Computed values

Crystal  Space group  Case  Functional  Result
TiSe2  P63/mmc  -  LDA+SOC  electronic density of states near the Fermi level (within about 0.2 eV) 0.475 states/eV per atom
HfIrCuIn  F-43m  -  optPBE-vdW  electronic density of states near the Fermi level (within about 0.2 eV) 0.606 states/eV per atom; ⟨vF⟩ 4.417 10⁵ m/s; VRH shear modulus G 37.56 GPa; E_VRH 104.3 GPa; C11 175.1 GPa; C12 145.2 GPa
Ni2In  Fd-3m  -  WC  electronic density of states near the Fermi level (within about 0.2 eV) 1.292 states/eV per atom; ΔE (vs. P63/mmc phase) 2.96 meV atom⁻¹
SnGe5Pb2  Pmm2  -  LDA  electronic density of states near the Fermi level (within about 0.2 eV) 0.132 states/eV per atom
Rh2CoNiAl4  R-3m  -  PBEsol  electronic density of states near the Fermi level (within about 0.2 eV) 0.672 states/eV per atom
Na2Hg2CaBi2  R-3m  ε_biax = +2% in the (0001) plane  HSE06  electronic density of states near the Fermi level (within about 0.2 eV) 0.283 states/eV per atom; mean in-plane stress (negative in compression) 1.328 GPa
Sc3NiGa3Ge2  P-62m  -  PBEsol  electronic density of states near the Fermi level (within about 0.2 eV) 0.516 states/eV per atom; VRH shear modulus G 56.91 GPa; E_VRH 144.0 GPa; C11 155.4 GPa; C12 82.50 GPa; C13 63.58 GPa
VMnFeAl  F-43m  -  LDA  electronic density of states near the Fermi level (within about 0.2 eV) 0.964 states/eV per atom; ⟨vF⟩ 2.081 10⁵ m/s; spin polarisation of the electronic states near the Fermi level -32.57 %; maximum site-projected spin moment 0.459 Bohr magnetons